Calculated properties

According to DD-RSH-CAM, ZnO [F-43m] (-0.8% uniaxial strain along [110]) has a calculated lowest direct bandgap of 3.750 eV. When unstrained ZnO (zinc blende, F-43m) is measured, the band gap is 3.27 eV.